First-principles data

We ran ωB97M-V/SMD//B3LYP-D4 on the first transition state in the aqueous cleavage of the Si-H bond of Si-H at a corner of a ten-atom cage cut from silicon and capped with H, as on a (111) face (a cluster model of silicon) by OH⁻ with N(CH3)4⁺ (3 further explicit waters, etchant at 1 mol/L, its parts already together, associative path; at this point: Si-O forms) and found that its Si-H Wiberg bond order (bond to the leaving group) is 0.94, its intrinsic atomic orbital charge on the central Si is 0.17 e, its intrinsic atomic orbital charge on the leaving H is -0.10 e and its Si-O Wiberg bond order (forming bond) is 0.11. We ran r2SCAN+rVV10 on initially bare GaN(10-10), after adsorbing 12.2 H per nm² (0.99 nm² cell) (remark: from a provisional projection) and found that its mean ICOHP of the intact back bonds to Ga before the modification (surface N bonded to 1 H of the added atoms) is -7.05 eV and its mean ICOHP of the intact back bonds to Ga after the modification (surface N bonded to 1 H of the added atoms) is -5.49 eV. We ran r2SCAN+rVV10 on a Si dangling bond (backed by three N) near the interface of Si3N4 on the polar faces of Al0.25Ga0.75N (5.1 Å into the amorphous Si3N4 from interface 2, the N face, (000-1), of Al0.25Ga0.75N against Si3N4, total charge 0, reaction: among the atoms of Si-H + NH3, a step that breaks Si-H, Si-H and N-H and forms Si-H, Si-H and H-N) (remark: one path at one site in one model; not checked against measurements) and found that its reaction energy (final less initial state) is 0.00 eV. We ran TASK on r2SCAN geometries on 1.4×10²¹ cm⁻³ Zn-doped GaAlAs<sub>2</sub> (P-4m2 host, Ga-site dopant fraction 12.5%) (ordered alloy, periodic array of neutral dopants, at the undoped r2SCAN lattice, no spin-orbit coupling) (remark: not checked against measurements) and found that its energy of the conduction valley at Γ relative to the band edge (undoped host) is 0.159 eV, its change on doping in the energy of the conduction valley at Γ relative to the band edge is 0.001 eV, its energy of the conduction valley at 0.94 of the way from Γ to M relative to the band edge (undoped host) is 0.352 eV and its change on doping in the energy of the conduction valley at 0.94 of the way from Γ to M relative to the band edge is -0.051 eV. When a ferroelectric o-phase (Pca21) HfO<sub>2</sub> (111) layer between two grounded Ru (0001) contacts (6 cation planes thick, hcp Ru strained to fit the film, abrupt single-domain model, polarization counted from cubic fluorite, with 1 O added for each outermost cation at its top interface, polarized away from the top interface) is calculated with TASK on r2SCAN+rVV10 geometries (remark: the same calculation in HSE06 missed its lab check), the electron barrier (interface that the polarization points away from) is 3.65 eV, the electron barrier (interface that the polarization points toward) is 2.84 eV, the hole barrier (interface that the polarization points away from) is 2.10 eV and the hole barrier (interface that the polarization points toward) is 2.91 eV. We ran RPBE on F solute at the (21-31) twin boundary in hexagonal close-packed Ru (one solute atom per 0.93 nm²) (remark: the same calculation in r2SCAN missed its lab check) and found that its segregation energy from a substitutional site in bulk Ru (negative if bound) (most stable site) is -2.03 eV. When a surface F atom (bonded to Hf; 0.5 Å below the adsorbate-free surface's top heavy atom) beside intact adsorbed AsH3 on fluorinated monoclinic HfO<sub>2</sub>(-111) with a surface F density of 18.3 × 10¹⁴ cm⁻² (coverage 0.76 per nm²) is calculated with PBEsol ΔSCF on r2SCAN+rVV10 geometries (remark: its lab check passed, but had no case like this; the surface is metastable, as it has a lower form; a bond of the surface opens), the core-level F 1s binding energy (from the vacuum level of the adsorbate-free surface, calibrated to one measured line) is 691.08 eV. When a free-standing [001] NW (diameter 1.56 nm) of ZrSi<sub>2</sub> (space group Cmcm, No. 63) (42 atoms per repeat, as Zr14Si28) is calculated with RPBE on rescaled r2SCAN geometries (remark: this method missed its lab check on elements' work functions; partly reconstructed from the ideal cut), the work function is 3.69 eV. When Ca<sub>Zr</sub> in ZrN (space group Fm-3m, No. 225) is calculated with r2SCAN (remark: not checked against measurements), the solution energy (against bulk Ca and bulk Zr) is 0.71 eV. When Re<sub>Ni</sub> in NiAl (space group Pm-3m, No. 221) is calculated with RPBE on r2SCAN geometries (remark: not checked against measurements), the solution energy (against bulk Re and bulk Ni) is 1.33 eV. We ran r2SCAN on a Ga atom (bonded to 4 O; 3.41 Å from the defect) at interstitial H (charge -1; as H on metal; nearest metals In at 1.9 Å, In at 1.9 Å, In at 2.8 Å, Ga at 3.0 Å and Ga at 3.1 Å) in amorphous multicomponent oxide with In, Ga and Zn cations in a mole ratio of 2:3:1 (remark: not checked against measurements; a learned potential made the glass; usually not the lowest form at this charge; includes a lasting rearrangement of the glass; without the cell's charged background, about 0.2 eV higher per unit of positive charge; with the core hole its sign may differ) and found that its initial-state Ga 1s binding-energy shift (relative to its element's mean in the defect-free film) is -0.16 eV and its initial-state Ga 1s binding-energy shift (relative to the same atom without the defect) is -0.04 eV. When gaseous [GaBr3]2 (name: gallium tribromide dimer) is calculated with binary-encounter-Bethe (BEB) theory on G0W0 levels//ωB97X-D3(BJ) (remark: this method missed its lab check), the peak total electron-impact ionization cross section is 29.3 Å². We ran HSE06 on Sc-doped wurtzite Zn<sub>0.67</sub>Mg<sub>0.33</sub>O with Sc on 12.5% of cation sites and charge-compensating vacancies on 6.25% of cation sites (stress-free, one quasi-random Zn23Mg16Sc6O48 cell) (remark: the same calculation in r2SCAN+rVV10 missed its lab check) and found that its optical permittivity perpendicular to c is 3.24 and its optical permittivity along c is 3.29. When HBr attack on a Zn(OH)(H<sub>2</sub>O)<sub>2</sub>-TeH cluster representing ZnTe with Zn–Te bond rupture in aqueous medium (3 further explicit waters, etchant at 1 mol/L, its parts already together, a path on which the metal first binds the new group) is calculated with B3LYP-D4/C-PCM (remark: this method missed its lab check; the metal has fewer neighbors than in many solids, so may react far more easily than its film; the metal may hold too few waters; ωB97M-V's barriers on metals are below measured ones), the Gibbs energy rise at 25 °C (between the two points that set ωB97M-V's barrier) is 59.7 kJ/mol. We ran HSE06 on r2SCAN geometries on an O atom (bonded to 1 In, 1 Ga and 2 Zn; to 1 In and 3 Zn without the defect; 3.34 Å from the defect) at an O vacancy (charge +2; the missing O was bonded to 4 Zn; nearest metals Zn at 2.0 Å, Zn at 2.1 Å, Zn at 2.1 Å, Zn at 2.3 Å and Ga at 3.3 Å) in amorphous multicomponent oxide with In, Ga and Zn cations in a mole ratio of 5:1:6 (remark: such values missed their lab check; a learned potential made the glass; the sign means little, as η is near 1) and found that its quadrupole coupling C_Q of ¹⁷O is 2.51 MHz. We ran ωB97M-V/SMD//B3LYP-D4 on the cleavage of the Si(OH)<sub>2</sub>-O Si-O bond in ring Si(OH)<sub>2</sub>O(SiH<sub>2</sub>O)<sub>2</sub> (strained-SiO<sub>2</sub> cluster model) by H<sub>3</sub>PO<sub>4</sub> in the presence of H<sub>3</sub>O⁺, in water (3 further explicit waters, etchant at 1 mol/L, its parts already together, associative path) (remark: this method missed its lab check) and found that its electronic energy of the product complex relative to the separated reactants is -54.0 kJ/mol. When an O vacancy with 2 La in place of Hf and Zr beside it near the interface of orthorhombic Hf0.5Zr0.5O2(100) on amorphous Al2O3 (0.0 Å into the amorphous Al2O3 from interface 1) is calculated with HSE06 (remark: one site in one model), the net spin moment (charge state -1) is 1 μB and the largest Hirshfeld spin of one atom, on La (charge state -1) is 0.21 μB. When an isolated slab of 6 cation layers cleaved from bulk rutile TiO<sub>2</sub> (P42/mnm) along the (100) plane (2×2 cell, with 5 HF taken up on each face per 54 Å² cell) is calculated with one-shot HSE06 on r2SCAN+rVV10 orbitals and geometries (remark: not checked against measurements), the surface energy (mean of both faces, relative to the crystal and free HF at 0 K) is -0.8 J/m2 and the energy change from the bare film (per HF taken up, negative if favorable) is -1.056 eV. When a C<sub>Al</sub>-Mg<sub>Al</sub> pair in sapphire (Al<sub>2</sub>O<sub>3</sub>) (in its lowest form at each charge) is calculated with r2SCAN (remark: not checked against measurements), the relaxation volume (charge -1, Fermi level at the valence band top) is 3.7 Å³ and the relaxation volume (charge -1, Fermi level at the conduction band bottom) is -4.3 Å³. We ran spin-polarized r2SCAN+rVV10 on geometries relaxed without spin on a ferroelectric Pca2_1 HfO<sub>2</sub>(001) film sandwiched between Ti-terminated TiN(111) electrodes under short-circuit conditions (8 cation planes thick, rock-salt TiN strained to fit the film, abrupt single-domain model, polarization counted from cubic fluorite, polarized from bottom to top, with one O moved from the film's outermost layer into the electrode at the top interface, one per 79 Å², neutral cell) (remark: the same calculation in r2SCAN+rVV10 missed its lab check; an electrode reconstructed; the defect may be spread over several sites) and found that its energy to move that O into the electrode is 0.12 eV. We ran r2SCAN-D4//ωB97X-D3(BJ) on the gas-phase oxidative addition Pt(CH3)2(cod) + Cl2 → Pt(CH3)2(cod)Cl2 (cod: 1,5-cyclooctadiene) (remark: the same calculation in ωB97M-V missed its lab check on activation energies) and found that its activation enthalpy at 298 K (from separated reactants, singlet path) is 52.1 kJ/mol. We ran HSE06 on Mg on B's site next to a vacancy of N in BN (space group F-43m) (in its lowest form at each charge) (remark: not checked against measurements) and found that its lowest principal value of the elastic dipole (positive if it expands the crystal) (charge +1, Fermi level at the valence band top) is 11.8 eV, its middle principal value of the elastic dipole (positive if it expands the crystal) (charge +1, Fermi level at the valence band top) is 23.2 eV and its highest principal value of the elastic dipole (positive if it expands the crystal) (charge +1, Fermi level at the valence band top) is 23.2 eV. When the reaction N2H4 → NHNH2* + H* (dissociative adsorption) on unpassivated Cu(111) surface (0.88 nm² cell) is calculated with transition-state theory on r2SCAN+rVV10 (remark: this method missed its lab check on barriers), the log10 of the rate of crossing the barrier in s⁻¹ (from the gas at 1 Torr, per free site, 200 °C) is 0.2, the log10 of the rate of crossing the barrier in s⁻¹ (from the gas at 1 Torr, per free site, 300 °C) is 0.5, the log10 of the rate of crossing the barrier in s⁻¹ (from the gas at 1 Torr, per free site, 400 °C) is 0.7, the log10 of the rate constant of crossing the barrier in s⁻¹ (from the adsorbed state, 100 °C) is -1.0, the log10 of the rate constant of crossing the barrier in s⁻¹ (from the adsorbed state, 200 °C) is 1.9 and the log10 of the rate constant of crossing the barrier in s⁻¹ (from the adsorbed state, 300 °C) is 3.9. When the first intermediate along the pathway for F⁻-induced breaking of the Ge-Si bond of Ge(SiH<sub>3</sub>)(OH)F-SiH<sub>3</sub> in water, with Ge(SiH<sub>3</sub>)(OH)F-SiH<sub>3</sub> as a SiGe cluster model (3 further explicit waters, etchant at 1 mol/L, associative path; at this point: adduct) is calculated with B3LYP-D4/C-PCM, the Ge-Si distance (bond to the leaving group) is 2.395 Å. We ran PBEsol on rescaled r2SCAN geometries (VASP) on sodium interstitial at an intrinsic-type stacking fault with (111) fault plane in AlN (space group F-43m, No. 216) (charge +1, relative to its lowest site in the bulk on the polar fault's lower-energy side) (remark: not checked against measurements; uncertain by about 0.02 eV from the potential step across the fault) and found that its site energy (1.2 Å from the fault's middle towards the cation face, beside 6 N and 3 Al) is -1.003 eV. We ran r2SCAN ΔSCF on r2SCAN+rVV10 geometries on a C atom (in C12H31GaN3; bonded to 3 H and C; C-C 1.51 Å) of reacted Ga(NEt2)3 (turned into C12H31GaN3 (with H from the slab, on O)) on α-cristobalite SiO2(101) with 4.9 single silanols per nm² (coverage 0.61 per nm²) (remark: not checked against measurements; other products may be lower) and found that its core-level C 1s binding-energy shift (relative to C bonded to 3 H and C in gaseous Ga(NEt2)3) is 1.05 eV, its initial-state part of the C 1s shift (relative to C bonded to 3 H and C in gaseous Ga(NEt2)3) is 1.47 eV and its final-state (screening) part of the C 1s shift (relative to C bonded to 3 H and C in gaseous Ga(NEt2)3) is -0.42 eV. When one impact of a neutral 25 eV Kr atom on W(110) without adsorbates (incident along the normal, on a line that passes 0.87 Å from W at the top and 0.84 Å from W 2.1 Å below the top, slab at 0 K) is calculated with r2SCAN molecular dynamics (remark: one trajectory, not a mean), the greatest depth of the Kr (below the host's highest atom, negative above it) is -1.20 Å, the closest approach of the projectile to any W atom is 1.73 Å and the greatest recoil energy of any of the slab's W atoms is 10.32 eV. When the formation of V(OH)Cl<sub>3</sub>I from VOCl<sub>3</sub> and HI via gas-phase addition is calculated with ωB97X-D3(BJ), the H-I distance (broken bond, in the product) is 2.69 Å, the H-I Mayer bond order (broken bond, in the product) is 0.04, the V-I distance (new bond in the product) is 2.60 Å, the V-I Mayer bond order (new bond in the product) is 1.09, the H-O distance (new bond in the product) is 0.97 Å and the H-O Mayer bond order (new bond in the product) is 0.92. We ran HSE06 on isolated Pd adatom on an unsupported 1T-HfSe<sub>2</sub> monolayer and found that its most stable charge with Fermi level in mid gap is 0.00 e and its only stable charge is 0.00 e. We ran HSE06 on C<sub>S</sub> in Zn<sub>4</sub>SeS<sub>3</sub> (space group P-43m, No. 215) (an ordered alloy, with the pure elements as reservoirs) (remark: not checked against measurements) and found that its formation energy with Fermi level at valence band top (charge -1) is 7.41 eV and its formation energy with Fermi level at valence band top (charge -2) is 9.24 eV. We ran CCSD(T)//ωB97X-D3(BJ) on gaseous ZrF4(NH3) (name: amminetetrafluorozirconium) (remark: not checked against measurements; the ion is at best metastable) and found that its anion vertical detachment energy is 0.85 eV. We ran HSE06 on an O vacancy with added NH near the interface of SiO2 on the polar faces of 4H-SiC (model 3) (0.8 Å into the amorphous SiO2 from interface 1, the Si face, (0001), of 4H-SiC against SiO2) (remark: one site in one model; one charge is only metastable; the passivant doesn't stay bonded at the defect; its rebonding leaves an atom further out short of a bond; this method missed its lab check) and found that its transition level above valence band of 4H-SiC (+1/0) is -0.76 eV, its transition level above valence band of 4H-SiC (0/-1) is 3.76 eV and its transition level above valence band of 4H-SiC (-1/-2) is 3.16 eV.